formula  system  functional  remark  per-cell infrared absorption intensity for light polarized normal to the surface [km/mol]
α-cristobalite SiO2(101) with 4.9 single silanols per nm²  band of the O-H stretch of OH bonded to Mg and Si (one mode per cell) at the reacting site after the step Mg-O-H* + HfCl4 → Mg-O-HfCl3* + HCl (earlier: MgCp2 binds at O-H and loses Cp as CpH, then H2O replaces the grafted group's Cp with OH, releasing CpH), 1.6 nm² cell  DFT-PBEsol  not checked against measurements; the product may have lower forms  1.6
amorphous InGaZnO<sub>4</sub> with 6.9 OH/nm²  band of the symmetric Si-C stretch of CH3 bonded to Si (one mode per cell) at the reacting site after the step O-H* + SiMe3(NMe2) → O-SiMe3* + HNMe2, 1.2 nm² surface cell  rev-vdW-DF2  not checked against measurements; one small patch, and a learned potential made the glass; the product may have lower forms  1.9
(2×1)-reconstructed Ge(100) surface with each dimer capped by one SH and one H and all SH on the same side of the row  band of the S-H stretch of weakly hydrogen-bonded SH bonded to Ge (one mode per cell) at the reacting site before the step S-H* + SiMe3(NMe2) → S-SiMe3* + HNMe2, 1.3 nm² surface cell  r2SCAN+rVV10  not checked against measurements  0.1
hydroxylated hexagonal La2O3(0001), with 10.0 OH per nm²  band of the O-H stretch of weakly hydrogen-bonded OH bonded to three La (the lower in wavenumber of 2 such; one mode per cell) at the reacting site before the step O-H* + HfCl4 → O-HfCl3* + HCl, 1.2 nm² cell  rev-vdW-DF2  not checked against measurements; one of several forms of this termination  6.1
bare Mo(110)  band of the bend of CH bonded to two C and two Mo (mixed with the C-C stretch of CH bonded to two C and two Mo; the highest in wavenumber of 5 such; one mode per cell) at the reacting site after the step C5H5* → C5H4* + H* (earlier: Cp is adsorbed alone), 1.1 nm² cell  r2SCAN+rVV10  not checked against measurements; the product may have lower forms  0.0
otherwise H-terminated Si(110)  band of the Si-H stretch of SiH bonded to Ge and two Si (one mode per cell) beside the reacting site before the step AsH3(g) → AsH2* + H* (at two bonded surface atoms (bare Ge and bare Ge)), 1.3 nm² surface cell  DFT-PBEsol  not checked against measurements  6.7
amorphous Al<sub>2</sub>O<sub>3</sub> with 7.2 OH/nm²  band of the bend of OH bonded to two Al (the highest in wavenumber of 4 such; one mode per cell) at the reacting site after the step O-H* + HfCl4 → O-HfCl3* + HCl, 1.1 nm² surface cell  rev-vdW-DF2  not checked against measurements; one small patch, and a learned potential made the glass; other bonds also changed, which the equation doesn't show; the product may have lower forms  4.5
clean (0001) surface of ruthenium  band of the C-H stretch of CH2 bonded to three Ru (the lower in wavenumber of 2 such; one mode per cell) at the reacting site after the step Me* → CH2* + H* (earlier: Me is adsorbed alone), 1.0 nm² surface cell  DFT-PBEsol  not checked against measurements; the product may have lower forms  0.2
Si<sub>0.5</sub>Ge<sub>0.5</sub>(100)-(2×1):H (one H bonded to each dimer atom)  band of the C-C stretch of CH3 bonded to C (mixed with the rock of CH3 bonded to C; the higher in wavenumber of 2 such; 3 modes per cell) at the reacting site after the step Si-H* + Hf(NEtMe)4 → Si-Hf(NEtMe)3* + HNEtMe, 1.2 nm² surface cell  r2SCAN+rVV10  not checked against measurements; one random arrangement of the alloy; the product may have lower forms  3.8
hydroxylated monoclinic HfO<sub>2</sub>(001) slab carrying 7.6 bridging OH groups per square nanometer  band of the bend of OH bonded to two Hf (the highest in wavenumber of 4 such; one mode per cell) at the reacting site after the step O-H* + MoO2Cl2 → O-MoO2Cl* + HCl, 1.1 nm² surface cell  DFT-PBEsol  not checked against measurements; the product may have lower forms  0.1
AlN(10-10) surface with each top-layer Al capped by one NH<sub>2</sub> and each top-layer N by one H  band of the Al-N stretch of NH2 bonded to Al (2 modes per cell) at the reacting site after the step N-H* + Hf(NMe2)4 → N-Hf(NMe2)3* + HNMe2, 0.9 nm² surface cell  rev-vdW-DF2  not checked against measurements; the product may have lower forms  21
β-Si3N4(0001) with 6.0 NH2 and 6.0 NH per nm²  band of the skeletal bend at Si bonded to C, N and two O (mixed with the Si-C stretch of C bonded to two C and Si; the highest in wavenumber of 3 such; one mode per cell) at the reacting site after the step N-H* + SiPh(OMe)3 → N-SiPh(OMe)2* + MeOH, 1.5 nm² cell  r2SCAN+rVV10  not checked against measurements; the product may have lower forms  7.2